First-principles data

Q: What does rev-vdW-DF2 give for conversion of surface-bound cyclo[CCCH₂CH₂CCCH₂CH] to cyclo[CCCH₂CH₂CCCHCH] by O adatoms, with OH* as co-product, on Ir(100)?
A: The breaking C-H bond distance at the TS is 1.45 angstrom, the forming H-O bond distance at the TS is 1.20 angstrom, the modulus of the imaginary harmonic frequency of the transition structure on a rigid slab is 1375 cm-1, the q_ads(TS), net Bader charge is -1.22 e and the change in forward activation energy on including zero-point energy is -0.18 eV.

Task: estimate the rev-vdW-DF2 result for the reaction Ni(tmeda)* → Ni(CH3N(CH3)CH2CHN(CH3)CH3)* + H* on Ni/Si-terminated NiSi(010) (axes b < a < c) (tmeda: tetramethylethylenediamine) (remark: the barrier may be too low, as DFT didn't follow the whole path; the barrier may be far too high, as the path may not begin at the reactant's lowest pose).
Answer: breaking C-H bond distance at the TS 1.88 angstrom, modulus of the imaginary harmonic frequency of the transition structure on a rigid slab 395 cm-1, q_ads(TS), net Bader charge 0.13 e and change in forward activation energy on including zero-point energy -0.23 eV

Q: What does rev-vdW-DF2 give for the reaction RuCp2* → Ru(cyclo[CCHCHCHCH])(Cp)* + H* on Ru(10-15) precovered with 8.9 CO per nm² (1.69 nm² cell)?
A: The breaking C-H bond distance at the TS is 1.53 angstrom, the modulus of the imaginary harmonic frequency of the transition structure on a rigid slab is 862 cm-1, the q_ads(TS), net Bader charge is -0.08 e and the change in forward activation energy on including zero-point energy is -0.13 eV.